When Al3Si (P2/c) is calculated with DFT-r2SCAN, the net magnetic moment μ is 0.0 μB/atom.
We ran DFT-r2SCAN on cubic GdO6Sc3 (No. 206) (remark: the magnetic order is undecided) and found that its net magnetic moment μ is 0.7 μB/atom.
We ran r2SCAN+rVV10 on triclinic C16S2Te (No. 2) and found that its net magnetic moment μ is 0.0 μB/atom.
We ran DFT-r2SCAN on CaMn3Ge (Pm) and found that its net magnetic moment μ is 0.0 μB/atom.
We ran r2SCAN+rVV10 on FeIn2O4(OH) (P3m1) and found that its net magnetic moment μ is 0.0 μB/atom.
When rhombohedral BiTa2V (No. 166) is calculated with r2SCAN+rVV10, the net magnetic moment μ is 0.0 μB/atom.
We ran DFT-r2SCAN on WMo2Ni3Si3 (Pnma) and found that its net magnetic moment μ is 0.0 μB/atom.
When monoclinic NiS5TiY (No. 12) is calculated with r2SCAN+rVV10, the net magnetic moment μ is 0.0 μB/atom.
We ran r2SCAN+U on InGaV2O6 (P-1) and found that its net magnetic moment μ is 0.0 μB/atom.
We ran DFT-r2SCAN on tetragonal CdCo2InPd2Sc2 (No. 99) and found that its net magnetic moment μ is 0.0 μB/atom.
We ran r2SCAN+rVV10 on orthorhombic FeGePdS4Sn (No. 29) and found that its net magnetic moment μ is 0.0 μB/atom.
When monoclinic FeO4Ta (No. 14) is calculated with r2SCAN+U+rVV10, the net magnetic moment μ is 0.0 μB/atom.
We ran DFT-r2SCAN on cubic Co3Zn (No. 221) and found that its net magnetic moment μ is 1.3 μB/atom.
When rhombohedral Ga2S5V2 (No. 160) is calculated with DFT-r2SCAN, the net magnetic moment μ is 0.0 μB/atom.
We ran r2SCAN+rVV10 on Sn2O4Se (P21/c) and found that its net magnetic moment μ is 0.0 μB/atom.
We ran DFT-r2SCAN on rhombohedral O3Sc2 (No. 148) and found that its net magnetic moment μ is 0.0 μB/atom.
We ran DFT-r2SCAN on Sc3VO (P4/mmm) and found that its net magnetic moment μ is 0.0 μB/atom.
When monoclinic La2MoN3 (No. 11) is calculated with DFT-r2SCAN, the net magnetic moment μ is 0.0 μB/atom.
When orthorhombic Cu3InO6 (No. 65) is calculated with r2SCAN+U, the net magnetic moment μ is 0.0 μB/atom.
When YAu3S3 (Fddd) is calculated with r2SCAN+rVV10, the net magnetic moment μ is 0.0 μB/atom.
We ran DFT-r2SCAN on hexagonal Ba5Fe4KMgO19RbW2 (No. 186) and found that its net magnetic moment μ is 0.0 μB/atom.
When ZrNbSi2 (P21/m) is calculated with DFT-r2SCAN, the net magnetic moment μ is 0.0 μB/atom.
When Cu2NiTeO5 (C2/m) is calculated with r2SCAN+U (remark: the magnetic order is undecided), the net magnetic moment μ is 0.0 μB/atom.
We ran DFT-r2SCAN on tetragonal Cu2O4Zn3 (No. 121) and found that its net magnetic moment μ is 0.0 μB/atom.
When orthorhombic ScSe3Y (No. 62) is calculated with DFT-r2SCAN, the net magnetic moment μ is 0.0 μB/atom.
When Sr2MnMoO6 (P21/c) is calculated with DFT-r2SCAN, the net magnetic moment μ is 0.0 μB/atom.
When Ti2NbAl (Cmcm) is calculated with DFT-r2SCAN, the net magnetic moment μ is 0.0 μB/atom.
When rhombohedral Co3O8Pd5 (No. 166) is calculated with DFT-r2SCAN, the net magnetic moment μ is 0.0 μB/atom.
When antiperovskite MgCo3C (Pm-3m) is calculated with DFT-PBEsol, the net magnetic moment μ is 0.2 μB/atom.
When monoclinic Cu3O3V (No. 4) is calculated with r2SCAN+U, the net magnetic moment μ is 0.0 μB/atom.
When Ba8Y4CuW3O24 (I4/mmm) is calculated with r2SCAN+U, the net magnetic moment μ is 0.0 μB/atom.
We ran DFT-r2SCAN on orthorhombic BW4Y (No. 59) and found that its net magnetic moment μ is 0.0 μB/atom.